First-principles data

Crystal, Space group, Functional, Remark, Calculated E_gap [eV]
orthorhombic CoOsO4, Cmmm, r2SCAN, -, 0.00
rhombohedral LiDyS2, R-3m, vdW-DF3-opt2, 4f levels left out, 1.79
LaTiNbO6, C2, HSE06, -, 4.92
K2Pd3Se4, Fmmm, HSE06, -, 1.46